First-principles data

At the RPBE level, IrAl3 [P6_3/mmc] (-3% biaxial strain parallel to (0001)) shows a V/N of 15.0 Å³ per atom.